{"compound": "orthorhombic Co2NiTi6W3", "space_group": "Cmmm", "method": "HSE06", "theoretical band gap [eV]": 0.0}
{"compound": "orthorhombic HgTe4Zn3", "space_group": "Pmm2", "method": "PBEsol", "theoretical band gap [eV]": 0.6}
{"compound": "(001)-oriented orthorhombic CaGeMg surface", "space_group": "Pnma", "system": "16.6-Å-thick slab", "method": "PBEsol", "remark": "doubtful: the gap is so narrow that the bands may be crossed or inverted", "theoretical band gap [eV]": 0.1}
{"compound": "orthorhombic Ag3Ca2Y4", "space_group": "Amm2", "method": "HSE06", "theoretical band gap [eV]": 0.0}
{"compound": "(11-20)-oriented trigonal Al2C2Ti3W surface", "space_group": "P3m1", "system": "4.5-Å-thick slab", "method": "HSE06", "theoretical band gap [eV]": 0.0}
{"compound": "triclinic Br3Cl3HgInTl", "space_group": "P1", "method": "HSE06", "theoretical band gap [eV]": 3.6}
{"compound": "rhombohedral Ni2PtSi3", "space_group": "R3m", "method": "HSE06", "theoretical band gap [eV]": 0.0}
{"compound": "(100)-oriented K2NiF4-type Ba2O4Zr surface", "system": "6.3-Å-thick slab", "method": "HSE06", "theoretical band gap [eV]": 3.3}
{"compound": "hexagonal BaSi2 (barium disilicide)", "space_group": "P6/mmm", "system": "(10-11) face, 17.3-Å-thick slab", "method": "r2SCAN+SOC", "theoretical band gap [eV]": 0.0, "experimental value": "bulk BaSi2 (orthorhombic BaSi2 type, Pnma): band gap 1.3 eV (300 K, indirect)"}
{"compound": "(0001)-oriented trigonal Au7In6Sb2 surface", "space_group": "P-3m1", "system": "18.7-Å-thick slab", "method": "HISS", "theoretical band gap [eV]": 0.0}
{"compound": "(110)-oriented tetragonal MoTa4W surface", "space_group": "P4/mmm", "system": "9.1-Å-thick slab", "method": "HSE12s+SOC", "theoretical band gap [eV]": 0.0}
{"compound": "FeNb2S6", "space_group": "C2/m", "method": "PBEsol+DMFT", "theoretical band gap [eV]": 0.0}